{"compound": "Tl2SnS3", "space_group": "Pnma", "method": "DD-RSH-CAM with spin-orbit coupling", "computed DD-RSH-CAM direct–fundamental gap difference E_g,dir − E_g [eV]": 0.00}
{"compound": "ordered In0.5Al0.5BO3", "space_group": "R-3", "method": "DD-RSH-CAM with spin-orbit coupling", "computed DD-RSH-CAM direct–fundamental gap difference E_g,dir − E_g [eV]": 0.06}
{"compound": "NbO(PO4)", "space_group": "P-4m2", "method": "DD-RSH-CAM with spin-orbit coupling", "computed DD-RSH-CAM direct–fundamental gap difference E_g,dir − E_g [eV]": 0.34}
{"compound": "LuLiO2", "space_group": "R-3m", "method": "DD-RSH-CAM with spin-orbit coupling", "computed DD-RSH-CAM direct–fundamental gap difference E_g,dir − E_g [eV]": 0.12}
{"compound": "chalcopyrite LiGaTe2", "space_group": "I-42d", "method": "DD-RSH-CAM with spin-orbit coupling", "computed DD-RSH-CAM direct–fundamental gap difference E_g,dir − E_g [eV]": 0.12}
{"compound": "P4O10", "space_group": "I-43m", "method": "DD-RSH-CAM", "computed DD-RSH-CAM direct–fundamental gap difference E_g,dir − E_g [eV]": 0.17}
{"compound": "SiC2N4", "space_group": "Pn-3m", "method": "DD-RSH-CAM", "computed DD-RSH-CAM direct–fundamental gap difference E_g,dir − E_g [eV]": 0.00}